Calculated properties

1. iridium oxide IrO₂ (P4₂/mnm, no. 136), rhenium interstitial migration: r²SCAN (remark: not checked against measurements) diffusion barrier along [001] 0.62 eV, migration energy for three-dimensional diffusion 1.53 eV, dissolution energy of Re at the rate-limiting saddle point (reference: bulk rhenium) 4.74 eV, true interstitial energy above the ground-state configuration on a host lattice site 0.22 eV, interstitial migration energy Em along a path that never takes a substitutional site 0.40 eV
2. reaction Rh(C2H4)2(acac)* → Rh(C2H4)(acac)* + C2H4* on Rh(111) precovered with 1.3 acac per nm², 1.57 nm² cell, acac: acetylacetonate: rev-vdW-DF2 (remark: this method missed its lab check on clean surfaces' barriers; DFT didn't follow the whole path) activation energy (Ea) relative to the adsorbed reactant state 0.57 eV, energy of the activated complex relative to the reactant in the gas phase -1.73 eV
3. α-Al2O3 (R-3c), Os on Al's site, charge -2, spin 1/2, about C1 symmetry, nucleus: O with 4 Al at 1.84 to 2.05 Å, 4.78 Å from the atom with the most spin: HSE (remark: this charge is never the stable one) isotropic hyperfine parameter a for ¹⁷O -10.6 MHz, ¹⁷O dipolar hyperfine coupling T (A∥ = a_iso + 2T) -1.17 MHz, e²qQ/h for ¹⁷O 3.80 MHz, asymmetry parameter of the electric-field-gradient (EFG) tensor 0.33, Voronoi spin population of the atom 0.008 electrons, site-projected net spin of s character (PAW sphere) 0.001 electrons
4. w-AlN, vanadium substitutional on aluminum, charge +1, spin 1/2, about Cs symmetry, nucleus: V with 4 N at 1.87 to 1.91 Å, part of the defect and with the most spin: HSE (remark: transition-metal guests' couplings missed their lab check; sensitive to the k-mesh; the orbital term is left out, and may be large) ⁵¹V principal hyperfine parameter Aii closest to zero 16.8 MHz, principal ⁵¹V hyperfine coupling constant of intermediate magnitude 17.5 MHz, largest-magnitude principal value of the ⁵¹V hyperfine tensor -289 MHz, core-electron contribution to the ⁵¹V Fermi contact coupling -239 MHz